First-principles data

## Yb2CaO4 (Pnma)
r²SCAN results
theoretical band-gap energy: 0.49 eV

## CaInTaO5 (C2/c)
HSE results
theoretical band-gap energy: 4.31 eV